{"compound": "Al vacancy near the interface of SiO2 on the polar faces of Al0.25Ga0.75N", "system": "0.6 Å into the Al0.25Ga0.75N from interface 1, the metal face, (0001), of Al0.25Ga0.75N against SiO2, at a site bonded to 3 N + 1 O", "method": "hybrid DFT (HSE06)", "remark": "one site in one model; the defect moves or rebonds away from this site; includes a wider rearrangement of the stack; not converged with the cell's size; this method missed its lab check; includes rebonding", "vertical charge transition level above the Al0.25Ga0.75N VBM (charge +3 → +2) [eV]": 3.13, "E_rel (q: +3 → +2, after the vertical transition) [eV]": 1.97, "vertical charge transition level above the Al0.25Ga0.75N VBM (charge +2 → +3) [eV]": -0.47, "E_rel (q: +2 → +3, after the vertical transition) [eV]": 1.63, "ΔQ = (Σ m_i ΔR_i²)^½ between charge states +3 and +2 [amu^½ Å]": 6.3}